Computed values

Formula & Symmetry & Case & Method & Remark & Result & measured \\
\hline
GeSi3C3Sn & P3m1 & N substituting for C (next to 3 Si and 1 Sn), 16.7% N & r2SCAN+D3(BJ) & - & D(E) averaged from about 0.4 eV below to about 0.4 eV above EF 0.157 states/eV per atom & - \\
Ta₂V₂C₃N & Fmm2 & - & GGA-PBEsol & - & D(E) averaged from about 0.4 eV below to about 0.4 eV above EF 0.764 states/eV per atom; energy of mixing ΔE_mix (reference states: TaVN₂ and TaVC₂, both in space group Pmm2) 1.069 meV/atom & - \\
TiAgZn₃P₄ & P4̄3m & neutral titanium-site vacancy (VTi), 36-atom cell & GGA-PBE & - & D(E) averaged from about 0.4 eV below to about 0.4 eV above EF 0.532 states/eV per atom & - \\
orthorhombic iron ditelluride & - & - & r²SCAN & - & D(E) averaged from about 0.4 eV below to about 0.4 eV above EF 0.129 states/eV per atom & - \\
ordered NbS₁.₅Te₀.₅ & Pmn2₁ & - & r²SCAN & - & D(E) averaged from about 0.4 eV below to about 0.4 eV above EF 0.619 states/eV per atom & - \\
C15 NbCr₂ & - & neutral niobium-site vacancy (VNb), 24-atom cell & r²SCAN & doubtful & D(E) averaged from about 0.4 eV below to about 0.4 eV above EF 0.827 states/eV per atom & - \\
NbMoS2Se2 & P3m1 & Sb substituting for Mo, 1 in 4 & GFN1-xTB (tight binding) & doubtful: it relaxed to a cell whose proportions differ from the given one's by over 8% & D(E) averaged from about 0.4 eV below to about 0.4 eV above EF 0.725 states/eV per atom & - \\
Si4GeC3 & P-43m & P substituting for Si, 25% P & GFN1-xTB (tight binding) & - & D(E) averaged from about 0.4 eV below to about 0.4 eV above EF 0.171 states/eV per atom & - \\
Fe2AlB2 & Cmmm & neutral Al-on-Fe antisite, 25-atom cell & rSCAN & - & D(E) averaged from about 0.4 eV below to about 0.4 eV above EF 0.229 states/eV per atom; electron spin polarization in an energy window around EF 0.82 %; net μ_spin per cell 13.07 μB; maximum atom-resolved spin moment 1.603 μB & - \\
Re₂C & P6₃/mmc & sulfur-on-carbon substitution (SC), 1 in 8 & r2SCAN+D3(BJ) & - & D(E) averaged from about 0.4 eV below to about 0.4 eV above EF 0.259 states/eV per atom & - \\
TiVSi₄ & C2 & - & rev-vdW-DF2 & - & D(E) averaged from about 0.4 eV below to about 0.4 eV above EF 0.478 states/eV per atom & - \\
Li₂AuGe & F4̄3m & silver-on-gold substitution (AgAu), 1 in 8 & PBE+D3(BJ) & - & D(E) averaged from about 0.4 eV below to about 0.4 eV above EF 0.240 states/eV per atom & - \\
NbMoSe4 & P-6m2 & neutral Nb vacancy, 24-atom cell & GGA-PBE & - & D(E) averaged from about 0.4 eV below to about 0.4 eV above EF 0.293 states/eV per atom & - \\
HfReSi & P6̄2m & - & LDA & - & D(E) averaged from about 0.4 eV below to about 0.4 eV above EF 0.301 states/eV per atom & - \\
Sn4S5Te3 & Cm & - & GGA-PBEsol & - & D(E) averaged from about 0.4 eV below to about 0.4 eV above EF 0.268 states/eV per atom & - \\
CSi₃ & P4̄m2 & neutral carbon-site vacancy (VC), 32-atom cell & GGA-PBEsol & - & D(E) averaged from about 0.4 eV below to about 0.4 eV above EF 0.256 states/eV per atom & - \\
Pd₅CdAs & P4/mmm & neutral palladium-site vacancy (VPd) (12-fold site), 28-atom cell & r²SCAN & - & D(E) averaged from about 0.4 eV below to about 0.4 eV above EF 0.341 states/eV per atom & - \\
NbTaTi2Si4 & Pmmm & Ge substituting for Si (site 2 of 2), 1 in 16 & optB88-vdW & - & D(E) averaged from about 0.4 eV below to about 0.4 eV above EF 0.508 states/eV per atom & - \\
D024 HfPd₃ & - & neutral antisite palladium on the hafnium sublattice (PdHf) (site 2 of 2), 32-atom cell & r2SCAN+D3(BJ)-ATM & - & D(E) averaged from about 0.4 eV below to about 0.4 eV above EF 0.265 states/eV per atom & - \\
TaNbN2 & C2 & - & LDA & - & D(E) averaged from about 0.4 eV below to about 0.4 eV above EF 0.133 states/eV per atom & - \\
ThAu2Al2 & P4/nmm & La substituting for Th, 10% La & GGA-PBEsol & - & D(E) averaged from about 0.4 eV below to about 0.4 eV above EF 0.455 states/eV per atom & - \\
L12 MnPt₃ & - & - & r2SCAN+rVV10 & - & D(E) averaged from about 0.4 eV below to about 0.4 eV above EF 0.689 states/eV per atom; electron spin polarization in an energy window around EF 15.53 %; maximum atom-resolved spin moment 4.086 μB & ordered moment = 3.6 μB (Cu3Au type, for Mn, 77 K, neutron diffraction and magnetization) \\
Co3NiSi8 & Pm-3m & - & SCAN & - & D(E) averaged from about 0.4 eV below to about 0.4 eV above EF 0.266 states/eV per atom & - \\
NaZn₁₃ & Fm3̄c & neutral zinc-site vacancy (VZn) (12-fold site), 28-atom cell & GGA-PBEsol & - & D(E) averaged from about 0.4 eV below to about 0.4 eV above EF 0.236 states/eV per atom & - \\